Formula; Space group; Method; Remark; ΔHf [eV/atom]; expt.
Sc3Rh2Pt; P4/mmm; PBEsol; -; -1.1; -
AgAuCuZn; Pmmm; PBEsol; -; -0.1; -
ordered In0.2Ga0.8P; R3m; rev-vdW-DF2; doubtful: it includes the strain energy of another functional's geometry; -0.3; -
SiBiSe3; P-31m; HSE06+D3(BJ); -; -0.5; -
In3GaAlP5; R3m; vdW-DF3-opt2; -; -0.3; -
MgLiVO4; Cmcm; PBEsol; -; -2.6; -
MgYIr2Ga2; P-3m1; r²SCAN+D3(BJ)-ATM+SOC; -; -0.7; -
MgCd3S3Se; Pm; r²SCAN; -; -1.0; -
Ca2SnS4; Pbam; HSE06; -; -1.5; -
NbZrTa2Ge2; I4mm; r²SCAN-L; -; -0.5; -
Pb2Sn3HgSe6; Cm; r²SCAN+SOC; doubtful: it includes the strain energy of another functional's geometry; -0.4; -
NaCdP; P63/mmc; PET-OMAD-S (machine-learned potential); -; -0.3; -
In3N2P; P31m; PET-OMat-S (machine-learned potential); -; 0.1; -
BeS; P42/mnm; HSE06; -; -1.1; BeS (F-43m): formation enthalpy -55.8 kcal/mol (298 K)
KLiS; P-6m2; PBEsol; -; -1.2; -
Pb2VO4; I4/mmm; TPSS; doubtful: it includes the strain energy of another functional's geometry; -1.7; -
NaLi2AuI4; I-42m; mBEEF; -; -1.1; -
In2GaAs2P; Cm; AM05; doubtful: it includes the strain energy of another functional's geometry; -0.2; -
LaSbO4; C2/c; MACE-MPA-0+D3(BJ) (machine-learned potential); -; -2.6; -
NaLi2As; R3m; RPA@r²SCAN; doubtful: it includes the strain energy of another functional's geometry; -0.7; -
V3MoN4; P-6m2; LAK; -; -1.1; -
NaInS2; P-3m1; HSE06; doubtful: it includes the strain energy of another functional's geometry; -1.0; -
Hf2Zn3Ga; Pmm2; PBEsol; -; -0.3; -
ZrRuCoAl; F-43m; PET-OMat-S (machine-learned potential); -; -0.6; -
GeSi10C; P3m1; PBEsol; -; 0.2; -
Mg3Sc6Hf2Ti; Cmmm; PBEsol; doubtful: it relaxed to a cell whose proportions differ from the given one's by over 8%; 0.0; -
NaScS2; P-3m1; SCAN; -; -2.0; -
Ti2AlC; R3m; HSE06; -; -0.8; -
In6P3As2Sb; P-4m2; PET-MAD-S 1.6 (machine-learned potential); -; -0.3; -
Ta3Mo2; I4/mmm; PET-OMat-S (machine-learned potential); -; -0.2; -
Cu3Si; Pmmm; LDA; doubtful: it includes the strain energy of another functional's geometry; 0.0; Cu3Si (phase not stated): formation enthalpy -13.6 kJ/mol, or -0.0352 eV/atom
TiCrRu6; P4/mmm; r²SCAN; -; 0.0; -